{"compound": "gas-phase dissociative electron attachment e⁻ + BMe2(OH) → BMe2⁻ + OH", "method": "ωB97M-V//ωB97X-D3(BJ)", "remark": "not checked against measurements", "thermochemical threshold energy at 0 K [eV]": 6.37}
{"compound": "ordered Hf₀.₅Zr₀.₅O₂", "space_group": "Pc", "system": "Si interstitial, an ordered alloy, in the lowest form on its migration path", "method": "PBEsol", "remark": "a rival form or path lies close; not checked against measurements", "lowest principal value of the elastic dipole (positive if it expands the crystal) (charge +4, Fermi level at the valence band top) [eV]": 9.2, "middle principal value of the elastic dipole (positive if it expands the crystal) (charge +4, Fermi level at the valence band top) [eV]": 16.8, "highest principal value of the elastic dipole (positive if it expands the crystal) (charge +4, Fermi level at the valence band top) [eV]": 39.5}